Simulation summary

compound, space group, system, method, result
Tl3SbO, "Cm, monoclinic", -, r2SCAN+rVV10, V/N 27 Å³/atom
Cd3HgLi8S8, "Cmm2, orthorhombic", -, r2SCAN+rVV10, net magnetic moment μ 0.0 μB per atom
LaSc2TlN, P4/mmm, -, r²SCAN, D_calc 7.01 g/cm³; E_coh 4.74 eV per atom; Fermi-level density of states 0.513 per eV per atom
ScRu3Al2, Cmmm, (311) surface, RPBE, RPBE adsorption energy of N -0.97 eV
Al4GaKO2N4, "I-4m2, tetragonal", -, r2SCAN+rVV10, D_calc 3.71 g/cm³; energy relative to competing phases 75 meV/atom; E_coh 5.48 eV per atom
Mg4Te3S, "Pmm2, orthorhombic", -, DD-r2SCANH with spin-orbit coupling, offset of the lowest direct gap above the band gap computed with DD-r²SCANH 0.00 eV
Si3O5S, "C2/m, monoclinic", -, r2SCAN+rVV10, V/N 19 Å³/atom
InP2O2N3, "P21/c, monoclinic", -, r²SCAN, D_calc 4.77 g/cm³; E_coh 4.79 eV per atom
Na12C5N10, "C2/m, monoclinic", -, HSE, calculated E_g 0.0 eV
V5Ag8K2Rb5O20, "C2, monoclinic", -, r2SCAN+rVV10, ΔH_f -1.8 eV per atom
Si2BP, "I-42d, tetragonal", interstitial hydrogen, "the study of a defect (r2SCAN, against HSE06's band edges)", "defect formation energy for a midgap Fermi level, minimized over the allowed atomic chemical potentials 1.76 eV"
H6O13N4, "C2, monoclinic", -, HSE, calculated E_g 5.2 eV
Mg7Ga8SnSe12S8, Pm, no spin, HSE06+D3, D_calc 4.38 g/cm³
CaTh4As6O24, "I-4m2, tetragonal", neutral oxygen monovacancy, r²SCAN, net magnetic moment of the vacancy supercell relative to the pristine supercell 0.00 μB
HgMg2Te3, "Pnnm, orthorhombic", -, HSE, calculated E_g (direct) 1.94 eV; calculated band gap with SOC 1.66 eV
AlWOs2(110) slab, "Fm-3m, cubic", -, r2SCAN+rVV10, work function 5.2 eV
Zn3AsTe2, "Imm2, orthorhombic", -, r2SCAN+rVV10, V/N 26 Å³/atom
Ni2SnO4, Fd-3m, -, r2SCAN+U+rVV10, largest atom-resolved magnetic moment 1.70 μB; μ_0M 0.00 T; energy of the lowest non-ferromagnetic order relative to the ferromagnetic state -5 meV per magnetic atom
ZrHf3O8, "I-42m, tetragonal", -, r²SCAN, D_calc 9.37 g/cm³; energy relative to competing phases 43 meV/atom; E_coh 7.70 eV per atom
NiAg6Au17, Immm, (101) surface, the study of adsorption in BEEF-vdW (on RPBE's structures), BEEF-vdW ensemble standard deviation of the COOH adsorption energy 0.21 eV; BEEF-vdW ensemble uncertainty in the adsorption energy difference between COOH and HCOO 0.11 eV; BEEF-vdW ensemble standard deviation of the HCOO adsorption energy 0.23 eV
NbZr2Y2CsN6, "P-3m1, trigonal", -, r2SCAN+rVV10, rigidity modulus 95 GPa; Young's modulus E 239 GPa
Zn4Ni4CoGe2, "Immm, orthorhombic", -, LDA, bulk modulus B_0 177 GPa
MnHf, "Pm-3m, cubic", -, r²SCAN, bulk modulus B_0 67 GPa
Fe6Ta7(0001) slab, "R-3m, rhombohedral", -, r²SCAN, surface formation energy 2.8 J m⁻²